First-principles data

NaSe(11-20) surface (space group P63/mmc), 11.6 Å thick layer by HSE06 hybrid DFT -> computed VBM–CBM gap 1.52 eV
InPd2RuMg3Ge2 (space group Amm2) by optB88-vdW -> computed VBM–CBM gap 0.00 eV